DFT results

Crystal	Symmetry	System	Functional	Remark	Result
gallium vanadate	Cmcm, no. 63	-0.75% uniaxial strain along [100]	DFT (LDA)	-	computed band gap 3.13 eV
MoCo3B2	P6/mmm	-	HSE12s	doubtful: a missing or small moment may come from starting with too little spin, or none	cell volume per atom 9.2 Å³ per atom
InAlPAs	Pmm2, no. 25	+3% uniaxial strain along [001], other dimensions held	GW (G0W0@LDA)	-	computed band gap 1.21 eV
FePdS2	P-6m2	-	hybrid DFT (HSE06)	-	cell volume per atom 17.0 Å³ per atom